Simulation summary

Task: estimate the r2SCAN+rVV10 on rescaled PBEsol geometries result for the step along [011] on the (100) surface of Co (Fm-3m) (unreconstructed, one layer high, from the vicinal (11 -1 1) surface with terraces 13.5 Å wide) (remark: this method missed its lab check).
Answer: step formation energy per period 360 meV and step formation energy per length 145.1 meV/Å